According to r²SCAN, a-W-Y-Pd-Al (20 at.% Y, 17 at.% Pd and 12 at.% Al, balance W) (remark: a learned potential made the glass; the alloy has partly unmixed; this method failed its lab check) has a total thermal conductivity at 300 K of 4.14 W/(m K), an electronic thermal conductivity at 300 K of 3.71 W/(m K) and a vibrational thermal conductivity at 300 K of 0.43 W/(m K).

At the r²SCAN level, a-Mg-Zn-Au (27 at.% Zn and 3 at.% Au, balance Mg) (remark: a learned potential made the glass; this method failed its lab check) shows a total thermal conductivity at 300 K of 15.8 W/(m K), an electronic thermal conductivity at 300 K of 15.3 W/(m K) and a vibrational thermal conductivity at 300 K of 0.52 W/(m K).

According to r²SCAN, a-Ni5W2B3 (remark: a learned potential made the glass; this method failed its lab check) has a total thermal conductivity at 300 K of 5.05 W/(m K), an electronic thermal conductivity at 300 K of 4.43 W/(m K) and a vibrational thermal conductivity at 300 K of 0.62 W/(m K).

According to r²SCAN, a-Cu-B-Ni-Zr (30 at.% B, 16 at.% Ni and 11 at.% Zr, balance Cu) (remark: a learned potential made the glass; this method failed its lab check) has a total thermal conductivity at 300 K of 5.03 W/(m K), an electronic thermal conductivity at 300 K of 4.34 W/(m K) and a vibrational thermal conductivity at 300 K of 0.68 W/(m K).

According to r²SCAN, a-Zr-B-Nb (22 at.% B and 11 at.% Nb, balance Zr) (remark: a learned potential made the glass; this method failed its lab check) has a total thermal conductivity at 300 K of 4.98 W/(m K), an electronic thermal conductivity at 300 K of 4.40 W/(m K) and a vibrational thermal conductivity at 300 K of 0.58 W/(m K).

At the r²SCAN level, amorphous Ni61Si39 (remark: a learned potential made the glass; this method failed its lab check) shows a total thermal conductivity at 300 K of 4.77 W/(m K), an electronic thermal conductivity at 300 K of 4.01 W/(m K) and a vibrational thermal conductivity at 300 K of 0.76 W/(m K).

According to r²SCAN, amorphous Ta62Si38 (remark: a learned potential made the glass; this method failed its lab check) has a total thermal conductivity at 300 K of 4.13 W/(m K), an electronic thermal conductivity at 300 K of 3.71 W/(m K) and a vibrational thermal conductivity at 300 K of 0.42 W/(m K).

According to r²SCAN, amorphous N50W36Si14 (remark: a learned potential made the glass; this method failed its lab check) has a total thermal conductivity at 300 K of 1.35 W/(m K), an electronic thermal conductivity at 300 K of 0.916 W/(m K) and a vibrational thermal conductivity at 300 K of 0.44 W/(m K).

At the r²SCAN level, amorphous W56N39Zr5 (remark: a learned potential made the glass; this method failed its lab check) shows a total thermal conductivity at 300 K of 3.26 W/(m K), an electronic thermal conductivity at 300 K of 2.74 W/(m K) and a vibrational thermal conductivity at 300 K of 0.52 W/(m K).

According to r²SCAN, a-W-Zr-Ta (26 at.% Zr and 14 at.% Ta, balance W) (remark: a learned potential made the glass; this method failed its lab check) has a total thermal conductivity at 300 K of 5.43 W/(m K), an electronic thermal conductivity at 300 K of 4.88 W/(m K) and a vibrational thermal conductivity at 300 K of 0.54 W/(m K).

According to r²SCAN, amorphous Ti70Zr22Cu8 (remark: a learned potential made the glass; this method failed its lab check) has a total thermal conductivity at 300 K of 4.71 W/(m K), an electronic thermal conductivity at 300 K of 3.96 W/(m K) and a vibrational thermal conductivity at 300 K of 0.75 W/(m K).

At the r²SCAN level, a-Mo-W (43 at.% W, balance Mo) (remark: a learned potential made the glass; some cells are partly ordered; this method failed its lab check) shows a total thermal conductivity at 300 K of 7.13 W/(m K), an electronic thermal conductivity at 300 K of 6.49 W/(m K) and a vibrational thermal conductivity at 300 K of 0.64 W/(m K).